Calculated properties

Formula; Symmetry; Case; Theory; Remark; Result
Ca₄Ni₄Pb; C2/m, #12; -; DFT-PBEsol; -; density of states within about 0.2 eV of the Fermi level 0.640 states/eV per atom
C₃H₆N₈; P1̄, #2; at 1 GPa; r2SCAN+D3(BJ)-ATM; doubtful; hole mass (harmonic mean over directions) 2.943 m_e